compound & space group & case & method & result \\
\hline
Sn3S5Se & P31m & +0.75% (0001) biaxial strain & r2SCAN+D3(BJ) & lowest optical phonon frequency at Γ (imaginary shown as negative) 70.55 cm⁻¹ \\
Pd3Mg & I4/mmm & - & DFT-HSE06 & lowest optical phonon frequency at Γ (imaginary shown as negative) 127.3 cm⁻¹ \\
LaAuZn2Sn & I4mm & - & DFT-PBEsol & lowest optical phonon frequency at Γ (imaginary shown as negative) 30.19 cm⁻¹; phonon resistivity ρph perpendicular to c at T = 300 K 30.94 micro-ohm cm; phonon contribution to the c-axis resistivity at 300 K 37.68 micro-ohm cm; dimensionless electron–phonon coupling λel-ph 0.636; electron mean free path at 300 K 5.370 nm \\
ordered LiIn0.5Al0.5Se0.5S1.5 & P1 & +1.6% (001) biaxial strain & PET-MAD-S 1.6 (machine-learned potential) & lowest optical phonon frequency at Γ (imaginary shown as negative) 92.07 cm⁻¹ \\